Computed values

the reaction Ti(N(CH3)2)Cl* → Ti(N(CH3)2)* + Cl* on Si/Ti-terminated C54-TiSi2(131) (axes a < b < c) by harmonic transition-state theory on RPBE//rev-vdW-DF2 (remark: the saddle has no imaginary mode on a rigid slab) => log10 of the rate constant of the forward reaction in s⁻¹ at 200 °C -1.8, log10 of the rate constant of the forward reaction in s⁻¹ at 300 °C 0.7, log10 of the rate constant of the forward reaction in s⁻¹ at 400 °C 2.5, base-10 logarithm of the per-site reverse rate constant in s⁻¹ at 300 °C and unit coverages 9.5
gas-phase DEA channel SeH(NiPr2) + e⁻ → SeH⁻ + NiPr2 by PBE0-D3(BJ)//ωB97X-D3(BJ) (remark: not checked against measurements) => thermochemical threshold at 0 K -0.20 eV
Ti-O bond breaking by Cl⁻(aq) in TiO2 modeled as a Ti(OH)3-OTi(OH)3 cluster, 3 further explicit waters, etchant at 1 mol/L, a path on which the metal first binds the new group by PBE0-D3(BJ)/SMD//B3LYP-D4 (remark: this method missed its lab check; the change with temperature is unreliable; the metal has fewer neighbors than in many solids, so may react far more easily than its film; the metal may hold too few waters; ωB97M-V's barriers on metals are below measured ones; forms with a further bridge, which can be much lower, were left out) => log10 of the Eyring rate constant per bond (s⁻¹) at 80 °C and 1 M etchant 1.7
bimolecular oxidative-addition reaction between NiCl2(g) and CH3CH2I(g) producing Ni(C2H5)Cl2I(g) by ωB97X-D3(BJ) => Hirshfeld charge of Ni in the first reactant 0.41 e, R_C–I (reacting bond in reactant 2) 2.13 Å, MBO(C–I) for the reacting bond in the second reactant 1.03, Hirshfeld charge of the reacting C atom in the second reactant -0.08 e
amorphous HfAl2O5, reaction Hf-O + NH3 → Hf-NH2 + H-O of one molecule with one Hf-O bond, at one 1.95 Å bond picked for a low transition state, with the attacked Hf bonded to 6 O, and the leaving O to 1 Al and 1 Hf at an angle of 161° to the bond, in the product by r2SCAN+rVV10 (remark: a learned potential made the glass; other bonds change too; the attacked bond doesn't fully break) => Hf–O distance for the scissile bond (attacked to departing atom) 2.23 Å, Hf–N_mol distance at the attacked Hf 2.27 Å, r(N_mol···H_transferred) 2.20 Å, distance between the leaving-group oxygen and the transferring hydrogen 0.97 Å
N_O near the a-HfO2/a-In3GaZn2O8 interface, 0.5 Å into the amorphous In3GaZn2O8 from interface 1, at a site bonded to 1 Ga + 1 Hf + 1 Zn by HSE (remark: one site in one model; a metastable level; the glass itself may hold the carrier; includes a wider rearrangement of the stack; not converged with the cell's size; its depth differs with its charge; this method missed its lab check) => ε(+5/+4) − E_VBM, a-In3GaZn2O8 2.02 eV, E_C − E_t (+5/+4, a-In3GaZn2O8) 0.24 eV, ε(+5/+4) − E_VBM, a-HfO2 2.42 eV, E_C − E_t (+5/+4, a-HfO2) 3.13 eV, ε(+4/+3) − E_VBM, a-In3GaZn2O8 1.47 eV, E_C − E_t (+4/+3, a-In3GaZn2O8) 0.79 eV
monoclinic ZrO2 in P21/c, C on O's site next to Mg on Zr's site, charge -1, spin 1/2, on the O site with 3 Zr at a mean 2.09 Å, about C1 symmetry, nucleus: Zr with 6 O at 2.05 to 2.29 Å and 1 C at 2.61 Å, 2.61 Å from the atom with the most spin by DD-PBE0 on HSE06 geometries (remark: this charge is never the stable one; the isotropic part lacks core polarization) => axial hyperfine parameter b of ⁹¹Zr (defined by A∥ = a + 2b) -9.39 MHz
amorphous 3:1:2 indium-gallium-zinc oxide, In atom (with a share of the trapped electrons; neighbours O at 2.15, 2.16, 2.22 and 2.22 Å; nearest metal In at 2.73 Å; 2.15 Å from the defect) at an O vacancy holding one H (charge -1; as H on metal; the missing O was bonded to 3 In and 1 Ga; nearest metals In at 2.0 Å, Ga at 2.1 Å, In at 2.2 Å, In at 2.2 Å and Zn at 3.3 Å) by r²SCAN (remark: a learned potential made the glass; it may ionize in a larger cell; metals trap two of the electrons, and in HSE06 such forms are almost never as stable as charge +1) => change in atomic-sphere s occupancy Δn_s (same atom, with the defect minus without) 0.12